First-principles data

formula; system; functional; C_Q(⁶⁹Ga) [MHz]; integrated spin magnetization in the atom's Voronoi volume [electrons]
wurtzite gallium mononitride; (Mn_{Ga} + Vac_{N}) complex, charge 0, spin 5/2, about Cs symmetry, nucleus: Ga with 4 N at 1.91 to 1.96 Å, 3.19 Å from the atom with the most spin, mean of 2 alike; r2SCAN on HSE06 geometries; -8.97; 0.011